First-principles data

formula & space group & theory & shear modulus G [GPa] & modulus of elasticity in tension [GPa] & Poisson ratio & theoretical density [g/cm3] & bulk modulus [GPa] & universal anisotropy \\
\hline
rhombohedral TiZr$_{3}$N$_{4}$ & R$\bar{3}$m & DFT-r2SCAN & 164 & 408 & 0.24 & 6.86 & 266 & 0.26 \\
CaNiSi & P4/nmm & DFT-r2SCAN & 42.5 & 105 & 0.24 & 3.82 & 65.9 & 0.46 \\